DFT results

According to SevenNet-l3i5+D3(BJ) (machine-learned potential), TiYLu2O6 (R32) has a volume per atom of 13 A^3/atom. According to PBEsol, a 2D form of MoPtSe2Te2 has a formation energy from the elements of -0.2 eV/atom.